Computed values

the study of a defect (r2SCAN+rVV10, against HSE06's band edges) predicts that an interstitial F atom (F_i) in Hg3SeS2 in Cc, monoclinic has a defect's formation energy in mid-gap, under the growth that favours it of 0.96 eV and an interstitial's formation energy in mid-gap, from its element of -1.55 eV.